Computed values

With DFT (LDA), we obtain for a (11-20) slab of BaInGe (space group No. 156) (11.4 Å thick layer) a calculated bandgap energy of 0.00 eV.